First-principles data

PBEsol gives In4NPAs2 (P-4m2) a Hill shear modulus of 28.81 GPa, an isotropic Young's modulus in the Voigt–Reuss–Hill (VRH) scheme of 76.04 GPa, a c11 of 117.3 GPa, a c12 of 40.71 GPa, a c13 of 56.77 GPa and a c33 of 90.92 GPa.
SevenNet-0 (machine-learned potential) predicts that Ga7N6Sb (R3m, no. 160) has a Hill shear modulus of 33.86 GPa, an isotropic Young's modulus in the Voigt–Reuss–Hill (VRH) scheme of 90.51 GPa, a c11 of 205.9 GPa, a c12 of 90.29 GPa, a c13 of 39.68 GPa and a c33 of 125.0 GPa.
SevenNet-l3i5 (machine-learned potential) gives Hf4Rh4Sb3As (P-43m) a Hill shear modulus of 42.15 GPa, an isotropic Young's modulus in the Voigt–Reuss–Hill (VRH) scheme of 115.2 GPa, a c11 of 195.0 GPa, a c12 of 118.2 GPa, a c44 of 44.84 GPa and a Poisson's ratio (Voigt–Reuss–Hill average) of 0.366.
BEEF-vdW gives Li9NTe3 (Pm-3m) a Hill shear modulus of 27.24 GPa, an isotropic Young's modulus in the Voigt–Reuss–Hill (VRH) scheme of 65.32 GPa, a c11 of 69.12 GPa, a c12 of 19.73 GPa and a c44 of 29.08 GPa.
SevenNet-l3i5 (machine-learned potential) predicts that Ir2As3N (P2_1, no. 4) (remark: doubtful: it relaxed to a cell whose proportions differ from the given one's by over 8%) has a Hill shear modulus of 38.42 GPa, an isotropic Young's modulus in the Voigt–Reuss–Hill (VRH) scheme of 105.1 GPa, a Poisson's ratio (Voigt–Reuss–Hill average) of 0.367, a vL (polycrystal) of 4.220 km/s, a transverse elastic wave velocity in the polycrystal of 1.933 km/s and a Debye temperature derived from elastic moduli of 253.3 K.
r2SCAN+D3(BJ) predicts that krypton (Fm-3m, no. 225) (at 4 GPa) has a Hill shear modulus of 10.13 GPa, an isotropic Young's modulus in the Voigt–Reuss–Hill (VRH) scheme of 26.67 GPa, a c11 of 31.55 GPa, a c12 of 20.59 GPa and a c44 of 15.26 GPa.
PET-OMat-S (machine-learned potential) predicts that Fe3Co2PdNi6 (Pm) has a Hill shear modulus of 76.88 GPa, an isotropic Young's modulus in the Voigt–Reuss–Hill (VRH) scheme of 200.9 GPa, a Poisson's ratio (Voigt–Reuss–Hill average) of 0.307, a vL (polycrystal) of 5.537 km/s, a transverse elastic wave velocity in the polycrystal of 2.924 km/s and a Debye temperature derived from elastic moduli of 431.8 K.
CHGNet 0.3.0 (machine-learned potential) gives TlNiScF6 (P312, no. 149) a Hill shear modulus of 9.71 GPa, an isotropic Young's modulus in the Voigt–Reuss–Hill (VRH) scheme of 26.38 GPa, a c11 of 59.08 GPa, a c12 of 35.58 GPa, a c13 of 23.14 GPa and a c33 of 29.02 GPa.